DFT results

At the r2SCAN level, chalcopyrite CuAlTe₂ shows a hole Fröhlich mass of 0.50 m0 and a Frohlich mass (electron) of 0.17 m0.

According to r2SCAN, rhombohedral sodium barium niobium oxide NaBa₃NbO₆ in R-3c has a hole Fröhlich mass of 4.6 m0 and a Frohlich mass (electron) of 1.2 m0.

At the r2SCAN level, Cu2HgSiS4 in I-42m shows a hole Fröhlich mass of 0.93 m0 and a Frohlich mass (electron) of 0.18 m0.

At the r2SCAN level, chalcopyrite ZnSiP₂ shows a hole Fröhlich mass of 0.41 m0 and a Frohlich mass (electron) of 0.39 m0.

At the r2SCAN level, monoclinic titanium sulfide TiS₃ in P2₁/m shows a hole Fröhlich mass of 0.98 m0 and a Frohlich mass (electron) of 1.1 m0.

According to r2SCAN, tetragonal gallium telluride Ga₂Te₅ in I4/m has a hole Fröhlich mass of 0.65 m0 and a Frohlich mass (electron) of 0.20 m0.

At the r2SCAN level, monoclinic lithium tantalum oxide LiTa₃O₈ in C2/c shows a hole Fröhlich mass of 2.6 m0 and a Frohlich mass (electron) of 1.4 m0.

At the r2SCAN level, Sr₂MgGe₂O₇ melilite shows a Frohlich mass (electron) of 0.43 m0.

At the r2SCAN level, Te2SO7 in Pmn21 shows a hole Fröhlich mass of 2.3 m0 and a Frohlich mass (electron) of 1.6 m0.

At the r2SCAN level, wurtzite ZnTe in P6₃mc shows a hole Fröhlich mass of 0.55 m0 and a Frohlich mass (electron) of 0.12 m0.

According to r2SCAN, triclinic silver copper indium telluride AgCu₃In₄Te₈ in P1 has a hole Fröhlich mass of 0.44 m0 and a Frohlich mass (electron) of 0.054 m0.

According to r2SCAN, Ba3Ge2B6O16 in P-1 has a hole Fröhlich mass of 5.9 m0 and a Frohlich mass (electron) of 0.66 m0.